Crystal	Space group	Method	Result	measured
Cs₃V₄F₁₂	R3m, rhombohedral	r²SCAN+U	density 4.31 g/cm³; energy above competing phases 60 meV/atom	-
VTcF₆	P312, trigonal	r²SCAN+U	largest atomic moment 2.21 μB; magnetisation 0.00 T; lead of parallel spins over the best other order -21.1 meV per magnetic atom	-
V₅S₄	I4/m, tetragonal	DFT-r2SCAN	theoretical band gap 0.00 eV	-
LuI₃	R-3, rhombohedral	HSE06+D3	theoretical band gap 3.66 eV	band gap 4.2 eV
gamma-TiAl	P4/mmm, tetragonal	DFT-r2SCAN	bulk modulus 121 GPa	TiAl (γ, P4/mmm): bulk modulus 111 GPa
Na2B2F7(BF4)	P1	DFT-PBEsol	formation energy -2.92 eV per atom	-
TiCl₃	P-1, triclinic	r²SCAN+U	density 2.49 g/cm³; energy above competing phases -104 meV/atom	TiCl3 (hexagonal): density 2.64 g/cm³ (298 K)
EuPtCd₂Ge	I4mm, tetragonal	DFT-r2SCAN	bulk modulus 74 GPa	-